Simulation summary

r2SCAN+rVV10 run on V3Te2Se [Pmmn, orthorhombic] finished: mean atomic volume = 24.1 A^3/atom
r2SCAN run on Cr5B4 [P-4m2, tetragonal] (remark: the magnetic order is undecided) finished: site magnetic moment (max.) = 2.32 μ_B, magnetisation μ0M = 0.00 T, absolute spin polarisation at the Fermi level = 0.00 %
r2SCAN run on Fe3Sn7 [Im-3m, cubic] finished: site magnetic moment (max.) = 2.57 μ_B, magnetisation μ0M = 0.00 T, absolute spin polarisation at the Fermi level = 0.00 %, ferromagnetic stabilization energy relative to the lowest competing magnetic order = -29.7 meV per magnetic atom
r2SCAN+rVV10 run on Li3CaCuTe3 [R3m, rhombohedral] finished: ρ = 4.44 g cm⁻³, energy relative to the most stable decomposition products = 38 meV atom⁻¹, cohesive energy of the solid = 3.46 eV per atom
r2SCAN run on ScRhP [P-62m, hexagonal] finished: ρ = 6.58 g cm⁻³, energy relative to the most stable decomposition products = 7 meV atom⁻¹, cohesive energy of the solid = 5.67 eV per atom, DOS at the Fermi level = 0.62 per eV per atom
r2SCAN run on BaHfAg4 [P6/mmm, hexagonal] finished: E_f = -0.01 eV per atom
r2SCAN run on La5GdTh8Pu [P3m1] finished: E_f = 0.02 eV per atom
r2SCAN+rVV10 run on CuPt-type GaSb0.5As0.5(11-23) finished: specific surface energy = 0.74 J/m^2
r2SCAN+rVV10 run on VBSeS3 [C2/m, monoclinic] (remark: the magnetic order is undecided) finished: magnetic moment = 0.00 μB per atom
r2SCAN+U run on Na2Mn3O4 [P-3m1, trigonal] finished: incompressibility = 64 GPa
r2SCAN+rVV10 run on AgAuO·H2O [P1, triclinic] finished: E_f = -0.59 eV per atom
r2SCAN+rVV10 run on ordered Ge0.5Si0.5Se2 [P-1, triclinic] finished: ρ = 4.29 g cm⁻³, energy relative to the most stable decomposition products = 3 meV atom⁻¹, cohesive energy of the solid = 3.68 eV per atom
r2SCAN+rVV10 run on Cr3N2 [I4/mmm, tetragonal] finished: site magnetic moment (max.) = 2.34 μ_B, magnetisation μ0M = 0.48 T, absolute spin polarisation at the Fermi level = 37 %
r2SCAN run on Sr3SnO4 [Pa-3, cubic] finished: ρ = 5.39 g cm⁻³, energy relative to the most stable decomposition products = 50 meV atom⁻¹, cohesive energy of the solid = 5.09 eV per atom
PBEsol run on SrLaFeTiSiN3 [P4/nmm, tetragonal] finished: incompressibility = 140 GPa
r2SCAN+rVV10 run on Mg3SnP2Se2 [Pmc21, orthorhombic] finished: mean atomic volume = 25.4 A^3/atom